First-principles data

According to PW91, CaSO4 in Pmn21 has a harmonic mean of the directional hole effective masses of 3.917 m_0.

At the PBE+D3(BJ) level, CdPTe3 in C2/m, No. 12 ((001) biaxial strain, ε = +1.2%) (remark: doubtful) shows a harmonic mean of the directional hole effective masses of 0.421 m_0.

At the LDA level, Sc2Ge2Te5 in P-3m1, No. 164 shows a harmonic mean of the directional hole effective masses of 0.740 m_0, a polycrystalline shear modulus in the Voigt-Reuss-Hill approximation of 24.96 GPa, a Young's modulus E in the Hill approximation of 62.15 GPa, a C11 of 88.86 GPa and a C12 of 22.07 GPa.

At the LDA level, ordered PbSe0.5Te0.5 in Pmn21, No. 31 (remark: doubtful) shows a harmonic mean of the directional hole effective masses of 0.130 m_0.